First-principles data

| crystal | system | theory | remark | result |
|---|---|---|---|---|
| gaseous (CH3)2CHNCNCH(CH3)2 | - | ωB97M-V//ωB97X-D3(BJ) | not checked against measurements; the ion is at best metastable | adiabatic electron affinity Eea -0.45 eV |
| interstitial O in amorphous In-Ga-Zn oxide (In:Ga:Zn = 3:1:2) | at a site where it rests at charge 0 as a peroxide ion, with O bonded to Ga at 1.89 Å, In at 2.25 Å, and O bonded to In at 2.29 Å, In at 2.31 Å | HSE06 | a learned potential made the glass; not checked against measurements, and a related check on crystals missed; one site in one model | (0/-2) transition level above the valence band 1.42 eV |
| oxygen vacancy in amorphous In–Zn–O (In:Zn = 1:3) | N = 153 atoms, sample 3 | r2SCAN | a learned potential made the glass; not checked against measurements; the RPA puts such levels lower in energy | CTL (+2/0) depth from the CBM, most stable site at each charge -0.71 eV |
| non-crystalline SiCN hydrogenated to 39 at.% H (cell formula Si36N22C28H54) | reaction Si-CH3 + H2 → Si-H + CH4 of one molecule with one Si-CH3 bond, at one representative 1.87 Å Si–C bond, attacked Si coordinated by 1 H and 3 C, leaving C by 3 H and 1 Si at 105°, 113° and 114° to that bond | r2SCAN+rVV10 | not checked against measurements; the glass is a bond-switching model | reactant complex energy with respect to the isolated molecule and the empty glass -0.13 eV |
| aqueous cleavage of the Ge-Ge bond of Ge(GeH3)(OH)2-GeH3 (a cluster model of germanium) by water (helped by ethylenediamine) | explicit solvation by 3 further H2O, 1 mol dm⁻³ etchant, by an associative mechanism | r2SCAN-D4/SMD//B3LYP-D4 | this method missed its lab check; the change with temperature is unreliable; ωB97M-V's barriers for Ge and SiGe are far above those from measured etch rates | log₁₀(k_TST/s⁻¹) per bond (80 °C, [etchant] = 1 M) 0.3 |
| P42/nmc-phase HfO2 whose cation sites are 12.5% Gd and whose O sites are 3.12% vacant, the vacancies compensating the dopant | in-plane cell vectors of the polar phase's (001) plane scaled by 0% biaxial strain, own orientation of lowest energy, one special quasi-random Hf28Gd4O62 cell | PBEsol | not checked against measurements; the tetragonal cell is distorted, and is tetragonal only on average | orientationally averaged ε∞ 4.97 |
| non-polar orthorhombic (Pbcn) HfO2 with Y on 6.25% of the cation sites and compensating vacancies on 1.56% of the O sites, with the dopants filling adjacent cation planes in turn, normal to the polar phase's b axis | stress-free, Hf30Y2O63 cell | HSE06 on r2SCAN+rVV10 geometries | not checked against measurements | theoretical band-gap energy (counting any defect levels) 5.17 eV |
| amorphous indium gallium oxide (In:Ga = 1:2) with self-trapped holes forming a peroxide defect of charge +2 | in a few-Å radius around an O site at the VB edge (original nearest neighbors Ga 1.87 Å, In 2.02 Å, In 2.05 Å), EF at the CB edge, perfect film as reference | HSE06 | a learned potential made the glass; not checked against measurements, and a related check on crystals missed; one site in one model | ΔEf (charge +2) 3.00 eV |